Calculated properties

NaCdIrH6 in F-43m, #216 by r²SCAN → average volume per atom 9.3 Å³ per atom
InGa3P3Sb in P3m1, at 1 GPa by r2SCAN+rVV10+SOC → average volume per atom 23.1 Å³ per atom
VNb2C2 in R-3m, #166 by PBEsol → average volume per atom 11.8 Å³ per atom
Ga4PAs2N in Amm2, #38 by r²SCAN → average volume per atom 19.0 Å³ per atom